Calculated properties

1. antipolar orthorhombic Pbca ZrO2 with a gallium cation fraction of 12.5% and a compensating oxygen-vacancy concentration of 3.12% of O sites, epitaxially strained to the (001) plane of the polar phase at 0% biaxial strain, in its own lowest-energy orientation, single Zr28Ga4O62 SQS: r2SCAN (remark: not checked against measurements; the polar phase is strongly distorted) energy difference from the polar Pca2_1 film, E − E_film(Pca2_1) 39.8 meV per formula unit
2. a single Bi adatom on Ag(100): r²SCAN+rVV10 adatom–Ag bond length (shortest) at the lowest-barrier diffusion transition state 2.68 Å, adatom height at the transition state of the easiest hop, relative to the clean surface's outermost atom 2.05 Å, net atomic charge from Bader analysis at the saddle of the easiest hop 0.07 e, magnitude of the adatom's Hirshfeld magnetic moment (spin only) at the easiest hop's transition state 0.00 μB
3. lone Ti adatom at a square-microfaceted A step on Pd(111): RPBE (remark: the same calculation in r2SCAN+rVV10 missed its lab check on barriers; the adatom is metastable, as it's lower once it enters or rearranges the surface; the slab's magnetism may be an artefact) additional step-edge barrier for exchange descent, taken as descent saddle energy minus terrace saddle energy 0.130 eV
4. niobium nitride NbN [P-6m2, hexagonal], Ti(i) diffusion: r2SCAN Bader charge on Ti at the saddle point 0.99 e, magnetic moment of Ti at the transition state 0.13 μB, defect relaxation volume in the saddle-point configuration 22.0 Å^3, nearest titanium-nitrogen distance at the transition state 1.89 Å, nearest titanium-niobium distance at the transition state 2.08 Å
5. reactant complex of the gas-phase abstraction Ti(N(CH3)2)2Cl2 + SiH3 → Ti(N(CH3)2)2Cl + SiH3Cl, in the doublet electronic state: ωB97X-D3(BJ) entropy change from the isolated reactants at 298 K and 1 bar -150.8 J/(mol K), additional inter-reactant Ti–Si bond distance 2.85 Å, Mayer bond order of the extra titanium–silicon bond connecting the two reactant fragments 0.35, net Hirshfeld charge on the first reactant moiety 0.00 e, net spin population on the first reactant fragment 0.39
6. bare monoclinic ZrO2(-111), F atom (bonded to Si, and to Zr of the surface; F-Si 1.67 Å, F-surface Zr 2.35 Å) of intact adsorbed SiF4, coverage 0.75 per nm²: r²SCAN+rVV10 (remark: at best metastable, as a reacted form is lower) vertical offset Δz from the highest non-H atom of the pre-adsorption surface 0.9 Å
7. MoCl5 on amorphous HfO2 with fluorine at 6.7 per nm², molecular adsorption, coverage 0.84 nm⁻²: r²SCAN+rVV10 (remark: not checked against measurements; partly dissociated, with a bond stretched by over 18%; one small patch, and a learned potential made the glass; the surface is metastable, as it has a lower form; a bond of the surface opens) ΔE_ads (negative means binding) -1.85 eV
8. gas-phase protolysis Ir(cod)Cp + HI → Ir(cod)I + CpH, cod: 1,5-cyclooctadiene: transition-state theory with Eckart tunneling on PBE0-D3(BJ)//ωB97X-D3(BJ) (remark: the same calculation in ωB97M-V missed its lab check on rates) log10 k_HPL at 100 °C (k in cm³/molecule/s) -23.3, log10 k_HPL at 200 °C (k in cm³/molecule/s) -21.4, log10 k_HPL at 300 °C (k in cm³/molecule/s) -20.1, log10 k_HPL at 400 °C (k in cm³/molecule/s) -19.2
9. hydroxylated α-cristobalite SiO2(101) (single silanols, 4.9 OH/nm²), band of the antisymmetric deformation of CH3 bonded to Al (2 modes per cell) at the reacting site after the step O-SiMe3* + AlMe2(OiPr) → O-AlMe(OiPr)* + SiMe4 (earlier: SiMe3(NMe2) binds at O-H and loses NMe2 as HNMe2), supercell cross-section 1.6 nm²: rev-vdW-DF2 (remark: not checked against measurements; the product may have lower forms) integrated IR absorption intensity per cell, polarised along the surface normal 0.2 km/mol
10. titanium segregated at the Ir(111)∥TiN(001) coincidence interface, one solute atom per 1.02 nm², with TiN strained 3.6% and 0.3% to fit a 16:11 surface-cell match at 4.3° rotation: r2SCAN (remark: not checked against measurements; an idealized interface, with no sites tried inside the TiN) free-surface segregation energy, solute on the TiN fracture surface, referenced to a substitutional site in bulk iridium (negative if bound) 4.80 eV
11. SiH2I2 + HBr → SiHBrI2 + H2 (gas-phase protonolysis): transition-state theory with Eckart tunneling on r²SCAN-D4//ωB97X-D3(BJ) (remark: the same calculation in ωB97M-V missed its lab check on rates) log10 k_HPL at 100 °C (k in cm³/molecule/s) -31.5, log10 k_HPL at 200 °C (k in cm³/molecule/s) -27.6, log10 k_HPL at 300 °C (k in cm³/molecule/s) -25.0, log10 k_HPL at 400 °C (k in cm³/molecule/s) -23.1
12. F-terminated α-Al2O3(0001) (10.2 F/nm²), ligand transfer F* + GeCl4 → Cl* + GeFCl3, which hands Cl to a top Al atom (originally bonded to 2 O and 2 F), 1.37 nm^2 surface supercell: transition-state theory on RPBE//r²SCAN+rVV10 (remark: r2SCAN+rVV10 missed its lab check on barriers; the starting site has a lower form) lg(r/s⁻¹) per free surface site at 150 °C, starting from the gas at a pressure of 1 Torr -11.9, lg(r/s⁻¹) per free surface site at 250 °C, starting from the gas at a pressure of 1 Torr -9.5, lg(r/s⁻¹) per free surface site at 350 °C, starting from the gas at a pressure of 1 Torr -7.8
13. zinc indium gallium oxide ZnInGaO4 [R3m, rhombohedral], Ag(Zn) center, ordered approximant, net defect charge +1 e: r²SCAN + T-matrix (remark: not checked against measurements; the defect's scattering is probably a little low; a charged defect's resonance can depend on the cell's size; the real, disordered material conducts heat much less well) lowest-lying phonon scattering resonance frequency, phase-shift derived, sharp or broad 2.1 THz
14. a Ga vacancy near the interface of pseudomorphic Al0.25Ga0.75N on GaN(0001), 4.2 Å into the Al0.25Ga0.75N from interface 1, the Ga face, (0001), of GaN against Al0.25Ga0.75N, at a site bonded to 4 N: HSE06 (remark: one site in one model; this method missed its lab check) Franck–Condon (vertical) charge transition level, 0 → -1, above the GaN valence band edge 2.00 eV, Franck-Condon shift in the final state of the 0 → -1 charge transition 0.59 eV, Franck–Condon (vertical) charge transition level, -1 → 0, above the GaN valence band edge 0.87 eV, Franck-Condon shift in the final state of the -1 → 0 charge transition 0.54 eV, mass-weighted distortion ΔQ (0/-1) 2.0 amu^½ Å
15. amorphous indium-gallium oxide (1:2 In:Ga), O atom (bonded to 2 In and 1 Ga; to 3 In and 1 Ga without the defect; 3.66 Å from the defect) at interstitial H (charge -1; as a hydroxyl; nearest metals Ga at 2.5 Å, Ga at 2.6 Å, In at 2.7 Å, In at 3.2 Å and Ga at 3.2 Å): r2SCAN (remark: not checked against measurements; a learned potential made the glass; metals trap two of the electrons, and in HSE06 such forms are almost never as stable as charge +1; without the cell's charged background, about 0.2 eV higher per unit of positive charge; with the core hole its sign may differ) initial-state O 1s core-level shift (CLS) from the mean O binding energy in the defect-free film -0.62 eV, O 1s BE shift (initial state only, same atom, defective minus pristine) -0.30 eV
16. diamond (Fd-3m) with Sb on 3.12% of the C sites (5.5×10²¹ cm⁻³), periodic array of neutral dopants, at the undoped r2SCAN lattice, no spin-orbit coupling: r2SCAN (remark: not checked against measurements) dopant-induced VB edge shift (host-core reference) 0.254 eV, fraction of spectral weight preserved at the valence band edge 81 %, Sb character at the top of the valence band 13 %, CBM shift upon doping, with host-core alignment -0.289 eV, unfolded spectral weight of the conduction band minimum 90 %, Sb character at the bottom of the conduction band 19 %